## polar orthorhombic hafnium(IV) oxide (Pca21), (La_Hf–La_Hf) defect complex, charge -1, spin 1/2, about C1 symmetry, nucleus: O with 3 Hf at 2.07 to 2.14 Å, 2.68 Å from the atom with the most spin
HSE results
remark: this charge is never the stable one; the defect's images may have set the spin's place; the electron may be partly the host's own
¹⁷O hyperfine coupling (Axx + Ayy + Azz)/3: -5.46 MHz
¹⁷O dipolar hyperfine coupling T (A∥ = a_iso + 2T): -5.78 MHz
nuclear quadrupole coupling constant of ¹⁷O: 1.28 MHz
EFG asymmetry parameter η: 0.72
atomic spin population (Voronoi partitioning): 0.032 electrons
local s-channel spin population (PAW-sphere projection): 0.001 electrons